H interstitial in low-density amorphous InGaZnO4 (4.75 g/cm³), simulation cell of 168 atoms, sample ID 6; HSE06 + transition-state theory with r2SCAN prefactors (remark: a learned potential made the glass; the activation energy is too high, to judge by measurements); log10 D_eff [cm²/s] (T = 100 °C, E_F = CBM, trapping at q = -1) -20.8; log10 D_eff [cm²/s] (T = 200 °C, E_F = CBM, trapping at q = -1) -16.8; log10 D_eff [cm²/s] (T = 300 °C, E_F = CBM, trapping at q = -1) -14.2; log10 D_eff [cm²/s] (T = 400 °C, E_F = CBM, trapping at q = -1) -12.3